GaInZnO$_4$ in R3m, no. 160, $\mathrm{Sb_{Zn}}$, ordered cell, defect charge +2, 1 unpaired e⁻, free-carrier scattering omitted, n$_d$ = 1e20 cm⁻³, isotropic average
functional: r2SCAN + T-matrix and Boltzmann transport
remark: this method missed its lab check on dopants that give free carriers; the defect's scattering is probably a little low; leaves out scattering by the defect's spin or reorientation; the real, disordered material conducts heat much less well
κ$_L$ at 200 K: 17.7 W/m·K
κ$_L$ at 400 K: 9.83 W/m·K
κ$_L$ at 600 K: 6.96 W/m·K

4H-SiC, $\mathrm{W_{C}}$, 4H structure, W relaxed to an interstitial-like position next to the vacant hexagonal carbon site, defect charge +2, 1×10²⁰ defects per cm³, excluding scattering by free carriers, mean over crystal directions
functional: HSE06 (partly with r2SCAN force constants) + T-matrix and Boltzmann transport
remark: the same calculation in r2SCAN missed its lab check on dopants that give free carriers; the defect's scattering is probably a little low; from a small supercell, whose images affect the defect strongly
κ$_L$ at 200 K: 119 W/m·K
κ$_L$ at 400 K: 72.6 W/m·K
κ$_L$ at 600 K: 56.8 W/m·K

zinc-blende GeSi in F-43m, Er on Ge's site, ordered model, charge +1, Er relaxed off the site, no free-carrier scattering, 1e20 defects/cm³
functional: r2SCAN + T-matrix and Boltzmann transport
remark: this method missed its lab check on dopants that give free carriers; the real, disordered material conducts heat much less well; sensitive to a small gap between the defect's levels
κ$_L$ at 200 K: 37.4 W/m·K
κ$_L$ at 400 K: 23.4 W/m·K
κ$_L$ at 600 K: 18.5 W/m·K

MgO, $\mathrm{Al_{i}}$, N$_{defect}$ = 1e20 cm^-3, charge state +1, free-carrier scattering omitted
functional: r2SCAN + T-matrix and Boltzmann transport
remark: this method missed its lab check on dopants that give free carriers; the defect's scattering is probably a little low
κ$_L$ at 200 K: 40.7 W/m·K
κ$_L$ at 400 K: 24.3 W/m·K
κ$_L$ at 600 K: 17.3 W/m·K

diamond (C), $\mathrm{Ba_{C}}$, N$_{defect}$ = 1e20 cm^-3, charge state -2, free-carrier scattering omitted
functional: HSE06 (partly with r2SCAN force constants) + T-matrix and Boltzmann transport
remark: the same calculation in r2SCAN missed its lab check on dopants that give free carriers; from a small supercell, whose images affect the defect strongly
κ$_L$ at 200 K: 534 W/m·K
κ$_L$ at 400 K: 400 W/m·K
κ$_L$ at 600 K: 369 W/m·K